Simulation summary

Ti2NiPd5 in I4/mmm was studied in EAM (force field), where its vt (polycrystal) equals 2.013 km s⁻¹ and its elastic-constant Debye temperature TD equals 272.4 K.
Within DFT (PBEsol), GeNb2SnZr2 in Cmcm, no. 63 is found to have a vt (polycrystal) of 2.622 km s⁻¹ and an elastic-constant Debye temperature TD of 325.7 K.